Computed values

Task: estimate the hybrid DFT (HSE06) result for YRhAuIn (space group Pmmm).
Answer: formation energy per atom -0.69 eV atom⁻¹

Task: estimate the r²SCAN+D3(BJ)-ATM result for MgAg2SnSe4 (space group No. 111).
Answer: formation energy per atom -0.56 eV atom⁻¹

Q: What does DFT (LDA) give for Nb6CN5 (space group No. 155)?
A: The formation energy per atom is -1.56 eV atom⁻¹.

Task: estimate the rVV10 result for ordered HfSe2I0.5Br1.5 (space group No. 1).
Answer: formation energy per atom -1.14 eV atom⁻¹

Task: estimate the MS1 result for AgTeF6 (space group No. 225).
Answer: formation energy per atom -1.71 eV atom⁻¹

Q: What does SevenNet-0 (machine-learned potential) give for Ag2AlBO4 (space group No. 82)?
A: The formation energy per atom is -1.70 eV atom⁻¹.

Q: What does DFT (r2SCAN) give for Y3Sc2InN6 (space group P3m1)?
A: The formation energy per atom is -1.66 eV atom⁻¹.

Q: What does PET-MAD-S 1.6+D3(BJ) (machine-learned potential) give for AgInCl4 (space group No. 82)?
A: The formation energy per atom is -1.11 eV atom⁻¹.

Q: What does MACE-MPA-0 (machine-learned potential) give for PtPd5GeSi2 (space group Amm2)?
A: The formation energy per atom is -0.62 eV atom⁻¹.

Q: What does WC give for Sr4CdO5 (space group No. 139) (remark: doubtful: it includes the strain energy of another functional's geometry)?
A: The formation energy per atom is -2.46 eV atom⁻¹.

Task: estimate the DFT (PBEsol) result for Na2Mg2PBi (space group No. 99).
Answer: formation energy per atom -0.47 eV atom⁻¹

Task: estimate the DFT (r2SCAN) result for Ti3Co2Ir3 (space group P-62m).
Answer: formation energy per atom -0.54 eV atom⁻¹

Task: estimate the AM05 result for Sc2Co2MnFeGe4 (space group No. 21) (remark: not the ground state; doubtful: it includes the strain energy of another functional's geometry).
Answer: formation energy per atom -0.44 eV atom⁻¹

Task: estimate the r²SCAN+D3(BJ) result for TiSn3Se8 (space group No. 10).
Answer: formation energy per atom -0.62 eV atom⁻¹

Task: estimate the DFT (PBEsol) result for Mg3CdO4 (space group Cmmm).
Answer: formation energy per atom -2.29 eV atom⁻¹

Q: What does hybrid DFT (HSE06) give for ScAgSe2 (space group No. 156)?
A: The formation energy per atom is -1.30 eV atom⁻¹.